Calculated properties

| crystal | case | functional | remark | result |
|---|---|---|---|---|
| adsorbed CH3N(CH3)CH2CH2NCH2 on Al-terminated NiAl(100) | - | optB88-vdW//rev-vdW-DF2 | the same calculation in rev-vdW-DF2 missed its lab check | ΔE_ads (negative for stable adsorption) -3.50 eV; formation energy relative to CH4(g), NH3(g) and H2(g) 2.61 eV |
| SiH2Cl2 on δ-Ni2Si(100) in the b < a < c setting, Ni-terminated, precovered with CO (5.7 nm⁻²) | 1.05 nm² cell | r2SCAN+rVV10//rev-vdW-DF2 | the same calculation in rev-vdW-DF2 missed its lab check on clean surfaces; the layer rearranges into a higher form than its reference, and a lower one may exist; an adsorbed state may be short-lived | ΔE_ads (negative for stable adsorption) -1.59 eV |
| tBuNH2 adsorbed on bare monoclinic ZrO2(-111) | coverage 0.75 per nm², intact | rev-vdW-DF2//r2SCAN+rVV10 | - | binding energy to the surface (negative if bound) -1.45 eV |
| tricarbonyl(1,3-cyclohexadiene)ruthenium adsorbed on Mo(110), with half a layer of O in threefold hollows (2×1) | coverage 0.89 per nm², intact | r2SCAN+rVV10 | not checked against measurements; a bond of the surface opens | binding energy to the surface (negative if bound) -2.30 eV |
| AlCl3 adsorbed on Al-terminated RuAl(100) precovered with 1.9 dmbd per nm² | 1.61 nm² cell, dmbd: 2,3-dimethylbutadiene | r2SCAN+rVV10//rev-vdW-DF2 | the same calculation in rev-vdW-DF2 missed its lab check on clean surfaces | ΔE_ads (negative for stable adsorption) -2.63 eV |
| AlEt3 adsorbed on hydroxylated wurtzite ZnO(0001), with 5.6 bridging OH per nm² | coverage 0.92 per nm², intact | ωB97M-V//r2SCAN+rVV10 | not checked against measurements; the slab has an unscreened polarization field; counts from the monomer, though the vapour can be largely dimers; at best metastable, as a reacted form is lower in r2SCAN+rVV10; a bond of the surface opens | binding energy to the surface (negative if bound) -2.65 eV |
| GaEt3 adsorbed on 4H-SiC(0001), with one H on each top Si atom | coverage 1.02 per nm², intact | HSE06-D3//r2SCAN+rVV10 | not checked against measurements | binding energy to the surface (negative if bound) -0.76 eV |
| acetic acid adsorbed on Si(100)-(2×1), with one Br on each dimer atom | coverage 0.85 per nm², intact | ωB97M-V//r2SCAN+rVV10 | not checked against measurements | binding energy to the surface (negative if bound) -0.32 eV |
| OH adsorbate on fluorinated hexagonal La2O3(0001), σ(F) = 15.0 nm⁻² | coverage 0.83 per nm², intact | rev-vdW-DF2//r2SCAN+rVV10 | not checked against measurements; one of several forms of this termination; the surface is metastable, as it has a lower form; a bond of the surface opens | binding energy to the surface (negative if bound) -1.70 eV |
| SiH3N(CH3)2 adsorbed on Si-terminated PtSi(011) (axes b < a < c) precovered with 3.8 N(CH3)2 per nm² | 1.58 nm² cell | r2SCAN+rVV10//rev-vdW-DF2 | the same calculation in rev-vdW-DF2 missed its lab check on clean surfaces | ΔE_ads (negative for stable adsorption) -0.76 eV; adsorption energy relative to that on the clean surface (positive = destabilized) 0.87 eV |
| atomic F adsorbed on Si-terminated C54-TiSi2(111) precovered with 15.4 F per nm² | 1.36 nm² cell | RPBE//rev-vdW-DF2 | the same calculation in rev-vdW-DF2 missed its lab check on clean surfaces; the surface itself rearranges; the layer rearranges into a lower form than its reference; an adsorbed state may be short-lived; the layer has a lower arrangement that the search missed; may include a further rebuilding of the surface | ΔE_ads (negative for stable adsorption) -4.53 eV |
| SiCl4 adsorbed on Ru/Si-terminated CsCl-type RuSi(110) precovered with 3.1 PF3 per nm² | 0.97 nm² cell | optB88-vdW//rev-vdW-DF2 | the same calculation in rev-vdW-DF2 missed its lab check on clean surfaces | ΔE_ads (negative for stable adsorption) -0.59 eV; adsorption energy relative to that on the clean surface (positive = destabilized) -0.09 eV |
| TiCpCl3 adsorbed on Al-terminated γ-TiAl(110) precovered with 17.5 Al per nm² | 1.37 nm² cell | rev-vdW-DF2 | this method missed its lab check on clean surfaces; an adsorbed state may be short-lived | ΔE_ads (negative for stable adsorption) -1.21 eV |
| PH3 adsorbed on bare tetragonal W2N(001), of the β-Mo2N type | coverage 0.68 per nm², intact | RPBE | the same calculation in r2SCAN+rVV10 missed its lab check; the surface is metastable, as it has a lower form; at best metastable, as a reacted form is lower in r2SCAN+rVV10 | binding energy to the surface (negative if bound) -0.93 eV |
| Al(CH3)2Cl on Al/Sc-terminated Al3Sc(111) with 8.6 preadsorbed Cl atoms/nm² | 1.16 nm² cell | RPBE//rev-vdW-DF2 | the same calculation in rev-vdW-DF2 missed its lab check on clean surfaces; an adsorbed state may be short-lived | ΔE_ads (negative for stable adsorption) 0.19 eV |
| tmeda adsorbed on Co/Si-terminated CoSi2(110) | tmeda: tetramethylethylenediamine | optB88-vdW//rev-vdW-DF2 | the same calculation in rev-vdW-DF2 missed its lab check | ΔE_ads (negative for stable adsorption) -1.61 eV; formation energy relative to CH4(g), NH3(g) and H2(g) 4.10 eV |
| Hf(NEtMe)4 adsorbed on GaN(0001), with NH2 on three in four of the top Ga atoms and NH3 on the rest | coverage 0.95 per nm², intact | RPBE-D3//r2SCAN+rVV10 | not checked against measurements; the slab has an unscreened polarization field | binding energy to the surface (negative if bound) -0.90 eV |
| Cl(ads) on tetragonal WSi2(112) with Si termination and 16.9 F(ads) per nm² already present | 1.24 nm² cell | RPBE//rev-vdW-DF2 | the same calculation in rev-vdW-DF2 missed its lab check on clean surfaces; the surface itself rearranges; the layer rearranges into a higher form than its reference, and a lower one may exist; the layer has a lower arrangement that the search missed; may include a further rebuilding of the surface | ΔE_ads (negative for stable adsorption) -2.10 eV; adsorption energy relative to that on the clean surface (positive = destabilized) 1.39 eV |
| adsorbed MoF6 on an unsupported WS2 monolayer | coverage 0.72 per nm², intact | rev-vdW-DF2//r2SCAN+rVV10 | not checked against measurements; the gap nearly closes, so it's sensitive to the cell and method | binding energy to the surface (negative if bound) -0.29 eV |
| Mo(CO)6 on the fluorinated (111) surface of bixbyite In2O3 carrying 3.4 bridging F atoms per nm² | coverage 0.56 per nm², intact | r2SCAN+rVV10 | not checked against measurements | binding energy to the surface (negative if bound) -0.71 eV |
| NH2 on pristine rutile-type GeO2(110) | coverage 0.93 per nm², intact | ωB97M-V//r2SCAN+rVV10 | not checked against measurements; depends on the slab's thickness | binding energy to the surface (negative if bound) -1.64 eV |
| clean InAs(110) with adsorbed NH2 | coverage 0.64 per nm², intact | ωB97M-V//r2SCAN+rVV10 | the same calculation in r2SCAN+rVV10 missed its lab check | binding energy to the surface (negative if bound) -1.46 eV |
| AlCl3 adsorbed on the Rh (100) facet | - | rev-vdW-DF2 | this method missed its lab check | ΔE_ads (negative for stable adsorption) -2.42 eV; formation energy with Al(s), HCl(g) and H2(g) as reference states -5.42 eV |
| GaMe3 adsorbed on TiN(111), with a full layer of F in the places of the next N | coverage 1.08 per nm², intact | vdW-DF2 | not checked against measurements; an idealized termination | binding energy to the surface (negative if bound) -0.46 eV |